Calculations on the reaction NH3(g) + H* → NH2* + H2(g) (exchange with a surface group; the two bonds swap partners) at a surface Si atom on H:3C-SiC(001) (2×1 reconstruction) (surface supercell of 1.52 nm²) with HSE06-D3(BJ)//r²SCAN+rVV10 (remark: not checked against measurements) yield an adsorption energy of the reactant before it reacts (negative values mean binding) of -0.23 eV, an energy change on going from the separated reactants to the separated products of -0.29 eV, a reaction energy to the adsorbed product state, referenced to the separated reactants, before desorption of -0.35 eV and a desorption energy E_des (gaseous product) of 0.07 eV.
Calculations on the reaction O-H* + WF6 → O-WF5* + HF (first ligand exchange) on α-quartz SiO2(10-10), vicinal silanol coverage 7.6 nm⁻² (surface supercell of 1.31 nm²) with r²SCAN+rVV10 (remark: not checked against measurements) yield an adsorption energy of the reactant before it reacts (negative values mean binding) of -0.38 eV, an energy change on going from the separated reactants to the separated products of 0.19 eV, a reaction energy to the adsorbed product state, referenced to the separated reactants, before desorption of 0.09 eV and a desorption energy E_des (gaseous product) of 0.10 eV.
With RPBE//r²SCAN+rVV10, we obtain for the reaction N-H* + Al(OMe)3 → N-Al(OMe)2* + MeOH (first ligand exchange) on β-Si3N4(0001) functionalized with 6.0 NH2 and 6.0 NH per square nanometer (simulation cell of area 1.50 nm²) (remark: not checked against measurements) a ΔE_ads of the pre-reaction complex (negative when bound) of -0.88 eV, a final-state energy with the by-product desorbed, referenced to the isolated reactants of 0.30 eV, a final-state energy with the by-product desorbed, referenced to the isolated reactants (best site found) of -0.05 eV, a ΔE_rxn from separated reactants to products still adsorbed on the surface of 0.67 eV and a desorption energy of the gaseous byproduct of -0.36 eV.
With RPBE//r²SCAN+rVV10, we obtain for the reaction Si-H* + BMe3 → Si-BMe2* + CH4 (ligand exchange on a hydrogen-ended surface) on Si(100)-(2×1):H (one H per dimer atom) (simulation cell of area 1.18 nm²) (remark: not checked against measurements) a ΔE_ads of the pre-reaction complex (negative when bound) of 0.21 eV, a final-state energy with the by-product desorbed, referenced to the isolated reactants of 0.07 eV, a ΔE_rxn from separated reactants to products still adsorbed on the surface of 0.22 eV and a desorption energy of the gaseous byproduct of -0.15 eV.
With HSE06-D3(BJ)//r²SCAN+rVV10, we obtain for the ligand transfer F* + BCl3 → Cl* + BFCl2, which hands Cl to the added Al atom (originally bonded to 5 F; already with 1 Cl in place of as many F) on α-AlF3(01-12) with one added AlF3 unit (1.92 nm² cell) (remark: not checked against measurements) a ΔE_ads before reaction (negative if bound) of -1.03 eV, an energy change of reaction, separated reactants to products after desorption of -0.10 eV, a reaction energy to the adsorbed products, referenced to the separated reactants, excluding desorption of -0.67 eV and a desorption energy of the product molecule of 0.57 eV.
Calculations on the reaction Ge-H* + Ta(NMe2)5 → Ge-Ta(NMe2)4* + HNMe2 (ligand exchange on a hydrogen-ended surface) on Ge(100)-(2×1):H, one H per surface dimer atom (surface supercell of 1.28 nm²) with RPBE//r²SCAN+rVV10 (remark: not checked against measurements) yield an adsorption energy of the reactant before it reacts (negative values mean binding) of 0.73 eV and an energy change on going from the separated reactants to the separated products of 0.31 eV.
Calculations on the reaction PH3(g) → PH2* + H* (dissociative adsorption; PH2 goes to the In atom and H to the As atom) at a threefold atom at the trench's edge and the dimer atom that it bears (bare In and bare As) on clean InAs(001)-(2×4)β2 (surface supercell of 2.96 nm²) with r²SCAN+rVV10 (remark: not checked against measurements) yield an adsorption energy of the reactant before it reacts (negative values mean binding) of -0.67 eV and an energy of reaction, from isolated reactants to product of -0.60 eV.
With r²SCAN+rVV10, we obtain for the reaction O-H* + Ga(NMe2)3 → O-Ga(NMe2)2* + HNMe2 (first ligand exchange) on hydroxylated bixbyite In2O3(111) with 3.4 bridging OH/nm² (surface supercell of 1.78 nm²) (remark: not checked against measurements; a more strongly bound state lies off this path) an adsorption energy of the reactant before it reacts (negative values mean binding) of -2.83 eV.